compound, symmetry, system, method, remark, result
fragmentation of gaseous GaCl₂I⁺ to GaClI⁺ and a neutral Cl atom, -, -, ωB97M-V//ωB97X-D3(BJ), not checked against measurements, dissociation energy D_0 1.96 eV
vdW bilayer of InSe with zero twist angle and AbbA BccB stacking, -, "stacking read from the bottom up, capitals denote anions, perpendicular displacement field D/ε0, positive from bottom to top, ions clamped, steps taken as upper minus lower vacuum with the bare field's potential drop subtracted", DFT (LDA), not checked against measurements, electrostatic potential step Δφ at -2 V/nm -2920.1 mV; electrostatic potential step Δφ at -1 V/nm -1466.9 mV; electrostatic potential step Δφ at -0.4 V/nm -595.3 mV; electrostatic potential step Δφ at 0 V/nm -14.1 mV; electrostatic potential step Δφ at 0.4 V/nm 567.0 mV; electrostatic potential step Δφ at 1 V/nm 1438.6 mV
low-density a-InGaZnO₄ (4.75 g/cm³) with interstitial F, -, "fluorine incorporated as fluoride, bridging gallium (2.06 Å) and indium (2.18 Å), defect charge -1", DFT-r2SCAN, a learned potential made the glass, harmonic wavenumber of the highest localised defect vibration (host immobilised) 340 cm^-1; Bader charge on that F atom -0.80 e
wurtzite ZnO, P63mc, "Se on O's site, charge +1, spin 1/2, about C1 symmetry, nucleus: O with 4 Zn at 1.95 to 1.99 Å, 3.27 Å from the atom with the most spin", DFT-HSE06, -, PAW-sphere p spin population of the atom 0.058 electrons
rutile stannic oxide, P4₂/mnm, "Y_Sn defect, global-minimum configuration found for each charge state", DFT-HSE06, not checked against measurements, trap level E_t − E_v (+/0) 0.31 eV; pressure derivative of the (+1/0) level position above the valence-band maximum -4 meV/GPa; pressure coefficient of the energy separation from the (+1/0) level up to the CBM 59 meV/GPa
"three-coordinated Si defect (2 × Si, 1 × O neighbors) near the interface of Si(001) with a SiO₂/HfO₂ stack, SiO₂ next to the Si", -, "0.6 Å into the Si from interface 1, the upper (001) face of Si against SiO2, total charge 0, reaction: Si-H + HF → Si-F + H2", r²SCAN+rVV10, one path at one site in one model; not checked against measurements, initial-state energy E_IS referenced to the isolated neutral passivated dangling bond and HF(g) 0.28 eV; transition-state energy relative to the isolated neutral passivated site and gas-phase HF 1.04 eV; E_FS relative to isolated neutral passivated site + HF(g) -1.66 eV; energy of the separated products relative to the separated reactants -1.30 eV
amorphous In2O3, -, "O atom (bonded to 4 In; 2.95 Å from the defect) (the lower in coupling of 2 such) at interstitial H (charge -1; as H on metal; nearest metals In at 1.8 Å, In at 1.9 Å, In at 2.8 Å, In at 2.9 Å and In at 3.5 Å)", DFT-r2SCAN, such values missed their lab check; a learned potential made the glass; usually not the lowest form at this charge, NQCC C_Q for ¹⁷O -1.96 MHz; electric-field-gradient (EFG) asymmetry η 0.83
substitutional Pt atom in the top layer of Ir(100), -, -, rev-vdW-DF2, "the real surface reconstructs, unlike this one", height h of Pt above the top atoms of the bare surface 0.09 Å; off-center displacement of Pt 0.09 Å; r(Pt–nearest Ir) 2.73 Å; Bader charge on Pt -0.19 e; maximum host-atom displacement 0.03 Å
hydroxylated (1̄11) surface of monoclinic HfO₂ with 2.3 terminal OH/nm² and 2.3 bridging OH/nm², -, "band of the rock of CH3 bonded to Si (the higher in wavenumber of 2 such; 3 modes per cell) at the reacting site after the step O-H* + SiMe2(NMe2)2 → O-SiMe2(NMe2)* + HNMe2, in-plane cell area of 1.3 nm²", r²SCAN+rVV10, not checked against measurements; the product may have lower forms, per-cell infrared absorption intensity for light polarized normal to the surface 44 km/mol
"EtCpH adsorbed on hydroxylated α-Al2O3(0001), with 15.3 bridging OH per nm²", -, "coverage 0.73 × 10¹⁴ cm⁻², molecular state", RPBE-D3//r²SCAN+rVV10, not checked against measurements, E_ads (negative for stable adsorption) -0.79 eV
layered hexagonal (held flat) GaN with Mg on 25% of the cation sites and Ta on 12.5% of the cation sites, -, "stress-free, one quasi-random Ga30Mg12Ta6N48 cell", DFT-r2SCAN, not checked against measurements, unit-cell dimension a 3.426 Å; c-axis lattice parameter 4.514 Å
normal-density amorphous SiO₂ generated by bond switching, -, "one CH4 molecule, at the bottleneck of one simulation cell, within a ring of 10 Si and 10 O, centered 2.54 Å from the nearest atom of the unperturbed glass, shortest contact H···O 2.16 Å", r²SCAN+rVV10, the glass is a bond-switching model, "jump length across the barrier 4.7 Å; largest net atomic displacement in the glass network on barrier crossing 0.3 Å; single-jump E_a from the less stable side (coarser settings) 0.02 eV; diffusion barrier of that individual hop from its more stable site, with coarser settings 0.64 eV"
wurtzite GaN, P63mc, "Ge on Ga's site next to a vacancy of N, in its lowest form at each charge", DFT-HSE06, the pair may not be bound; not checked against measurements, "trace of the relaxation volume tensor for q = +2, E_F at the VBM 1.5 Å3; V_rel (q = +2, E_F = CBM) 13.7 Å3; ∂E^f/∂ε_biax, (001) plane, tensile ε > 0, q = +2, E_F = VBM -65 meV/%; dE_f/dε for uniaxial stress ∥ [100] (ε > 0 in tension, q = +2, E_F = E_VBM, min. over orientations) -30 meV/%; strain coefficient of the formation energy (tension positive) for uniaxial loading along [100] with free lateral relaxation, most positive over orientations, charge +2, Fermi level at E_V -18 meV/%"
a-Ir₈₀C₂₀, -, melt-quench model, DFT-PBEsol, some light atoms bonded to each other; not fully relaxed; a learned potential made the glass, D(E_F) 0.85 states/(eV atom)
zinc blende indium(III) phosphide, -, "Sb_P defect, electrically neutral", DFT-HSE06, -, nearest-neighbor Sb–In distance (4 In atoms) 2.74 Å; force constant k of the Sb–In stretch (4 nearest In atoms) 6.4 eV/Å²
zinc-blende GaAs, F-43m, "interstitial H next to interstitial H, charge 0, Cs but nearly D2d symmetry, local vibrational mode: the 2nd highest of 4, mainly a rattling of the whole H2 molecule", DFT-r2SCAN, -, "harmonic wavenumber 712 cm^-1; ω_harm (64-site cell, 1 k-point) 712 cm^-1; harmonic LVM frequency ω after D substitution of both H atoms in the defect 506 cm^-1"